r2SCAN meta-GGA predicts that Sr3MoO6 (space group P21/c) has a frequency of the strongest IR mode of 516 1/cm, an intensity of the strongest IR band of 1448 km/mol, a total infrared intensity of 11279 km/mol and a highest LO frequency of the IR-active modes of 707 1/cm.
r²SCAN+rVV10 and r²SCAN predicts that RbSmS2 (space group R-3m) has a frequency of the strongest IR mode of 172 1/cm, an intensity of the strongest IR band of 1178 km/mol, a total infrared intensity of 1459 km/mol and a highest LO frequency of the IR-active modes of 289 1/cm.
r2SCAN meta-GGA predicts that Cu1 S2 Se1 Sr1 Y1 (space group Cmcm, #63) has a frequency of the strongest IR mode of 205 1/cm, an intensity of the strongest IR band of 642 km/mol, a total infrared intensity of 1958 km/mol and a highest LO frequency of the IR-active modes of 305 1/cm.
r2SCAN meta-GGA gives ZnCN2 (space group I-42d) a frequency of the strongest IR mode of 2088 1/cm, an intensity of the strongest IR band of 2947 km/mol, a total infrared intensity of 4229 km/mol and a highest LO frequency of the IR-active modes of 2233 1/cm.
r²SCAN+rVV10 and HSE06 predicts that C4 Cu1 N4 Ni1 (space group Cmcm, #63) has a frequency of the strongest IR mode of 2202 1/cm, an intensity of the strongest IR band of 871 km/mol, a total infrared intensity of 2175 km/mol and a highest LO frequency of the IR-active modes of 2264 1/cm.
r2SCAN meta-GGA gives Bi1 La1 O4 (space group C2/c, #15) a frequency of the strongest IR mode of 459 1/cm, an intensity of the strongest IR band of 799 km/mol, a total infrared intensity of 4722 km/mol and a highest LO frequency of the IR-active modes of 635 1/cm.
r2SCAN meta-GGA predicts that bixbyite-type Pr2O3 has a frequency of the strongest IR mode of 249 1/cm, an intensity of the strongest IR band of 1811 km/mol, a total infrared intensity of 4380 km/mol and a highest LO frequency of the IR-active modes of 559 1/cm.
r²SCAN+rVV10 and r²SCAN gives As1 S3 Sr1 (space group P21/c, #14) a frequency of the strongest IR mode of 429 1/cm, an intensity of the strongest IR band of 201 km/mol, a total infrared intensity of 1110 km/mol and a highest LO frequency of the IR-active modes of 460 1/cm.
r²SCAN and HSE06 gives B4 Cu1 O10 Y2 (space group P21/c, #14) a frequency of the strongest IR mode of 1118 1/cm, an intensity of the strongest IR band of 3707 km/mol, a total infrared intensity of 15983 km/mol and a highest LO frequency of the IR-active modes of 1295 1/cm.
r2SCAN meta-GGA predicts that Cu1 Ga3 P2 Se2 (space group P-4m2, #115) has a frequency of the strongest IR mode of 359 1/cm, an intensity of the strongest IR band of 630 km/mol, a total infrared intensity of 1863 km/mol and a highest LO frequency of the IR-active modes of 384 1/cm.
r²SCAN+rVV10 and r²SCAN gives C3H8ON2 (space group Fdd2) a frequency of the strongest IR mode of 3429 1/cm, an intensity of the strongest IR band of 1516 km/mol, a total infrared intensity of 4532 km/mol and a highest LO frequency of the IR-active modes of 3469 1/cm.
r2SCAN meta-GGA gives Bi3 O7 Ta1 (space group P-1, #2) a frequency of the strongest IR mode of 135 1/cm, an intensity of the strongest IR band of 1351 km/mol, a total infrared intensity of 16363 km/mol and a highest LO frequency of the IR-active modes of 704 1/cm.
r2SCAN meta-GGA predicts that YZnPO (space group R-3m) has a frequency of the strongest IR mode of 294 1/cm, an intensity of the strongest IR band of 984 km/mol, a total infrared intensity of 3273 km/mol and a highest LO frequency of the IR-active modes of 578 1/cm.
r2SCAN meta-GGA gives 3R β-CuSCN (space group R3m) a frequency of the strongest IR mode of 2198 1/cm, an intensity of the strongest IR band of 341 km/mol, a total infrared intensity of 419 km/mol and a highest LO frequency of the IR-active modes of 2207 1/cm.
r2SCAN meta-GGA gives spinel HgAl2S4 a frequency of the strongest IR mode of 329 1/cm, an intensity of the strongest IR band of 2508 km/mol, a total infrared intensity of 4206 km/mol and a highest LO frequency of the IR-active modes of 453 1/cm.
r2SCAN meta-GGA predicts that Zn3BeSe4 (space group I-42m) has a frequency of the strongest IR mode of 449 1/cm, an intensity of the strongest IR band of 805 km/mol, a total infrared intensity of 2092 km/mol and a highest LO frequency of the IR-active modes of 487 1/cm.